{"formula": "bcc Cr(111) contact to rhombohedral YOF(0001)", "xc": "r²SCAN+rVV10 with HSE06 band edges", "remark": "this method failed a lab check: a barrier's change between two metals on one substrate", "Schottky barrier Φn [eV]": 2.19, "Schottky barrier Φp [eV]": 4.47}